Zn3Ga2Se6 (#146), -1% uniaxial strain parallel to [0001] by r²SCAN -> strain energy E_s 0.748 meV atom⁻¹, σ (uniaxial, tension positive) -1.004 GPa
TiPt2S2Se4 (#156), ε_biax = -1.5% in the (0001) plane by r2SCAN+D3(BJ)-ATM -> strain energy E_s 4.773 meV atom⁻¹, mean in-plane stress σ_∥ (positive = tensile) -2.481 GPa
Cu2SnTe3 (#44), ε_biax = -0.8% in the (001) plane by HSE -> strain energy E_s 0.731 meV atom⁻¹, mean in-plane stress σ_∥ (positive = tensile) -0.513 GPa
InGaAl2P4 (#111), +2.4% strain along [001], no Poisson relaxation by GFN1-xTB (tight binding) -> strain energy E_s 3.940 meV atom⁻¹, σ (uniaxial, tension positive) 2.297 GPa